crystal; symmetry; functional; result
monoclinic CuHg₂₄Cd₇Se₃₂; Cm; r2SCAN+rVV10; "shear modulus 11 GPa; Young's modulus 32 GPa"
tetragonal TlInTe₂; I4/mcm; r2SCAN+rVV10; net magnetic moment 0.00 μB/atom